DFT results

Q: What does AM05 give for a (111) film of NbW (about 7 Å thick, with Ta for the outermost Nb)?
A: The electronic DOS in a window of about ±0.2 eV centered on the Fermi energy is 1.224 states/eV per atom.

Q: What does DFT-HSE06 give for a (100) slab of In1 Pt5 (C2/m) (thickness t = 9.2 Å)?
A: The computed bandgap energy is 0.00 eV.

Task: estimate the SG4 result for Sr3Mg2Zn7 (C2/m).
Answer: electronic DOS in a window of about ±0.4 eV centered on the Fermi energy 0.516 states/eV per atom

Q: What does SOGGA give for a (001) slab of Ni7 Zr2 (C2/m) (thickness t = 17.9 Å)?
A: The E_vac − EF is 4.86 eV.

Q: What does DFT-HSE06 give for Cs2 Pd1 Se1 Te1 (Pmc2_1) (remark: doubtful: the cell and its end members may not have kept one structure)?
A: The Cs2PdTe2–Cs2PdSe2 mixing energy (Pbam endmembers as reference) is 7.265 meV per atom.

Q: What does DFT-PBEsol give for Cd substituting for Zn (Cd(Zn)) in Au1 Ga2 Sc4 Zn1 (R-3m) (1 out of 4)?
A: The electronic DOS in a window of about ±0.4 eV centered on the Fermi energy is 0.734 states/eV per atom.

Task: estimate the PET-OMAD-S (machine-learned potential) result for KNaTl2Cl8 (I-4).
Answer: volume per atom 28.2 Å^3/atom

Task: estimate the r2SCAN+D3(BJ)-ATM result for a sheet of CuSO4.
Answer: electron affinity 6.52 eV